DFT results

At the r2SCAN level, a Se substitutional on O (SeO) in c-indium sesquioxide (defect charge of 0) (remark: such values missed their lab check, which had only other elements) shows an In 3d binding energy shift relative to defect-free bulk in the initial-state approximation (single atom 2.4 Å from the defect centre) of 0.28 eV, an In 3d binding-energy shift from the defect-free crystal in the initial-state approximation (average of 2 atoms 2.5 Å from the defect center) of 0.30 eV and an In 3d binding energy shift relative to defect-free bulk in the initial-state approximation (single atom 2.6 Å from the defect centre) of 0.31 eV.